When Rb2NiTe2 (Immm, no. 71) (+2% [010] uniaxial strain) is calculated with MACE-MPA-0 (machine-learned potential), the strain energy E_s is 1.081 meV per atom and the tension-positive uniaxial stress is 0.502 GPa.

We ran PBEsol on BaHg2As2 (I4/mmm) (-1.2% uniaxial strain along [110]) and found that its a is 4.515 Å, its lattice parameter c is 12.43 Å, its density is 9.023 g/cc, its mean nearest-neighbour distance is 2.900 Å, its smallest first-neighbour distance of mercury is 2.875 Å and its longest Hg–neighbour distance in the first coordination sphere is 3.212 Å.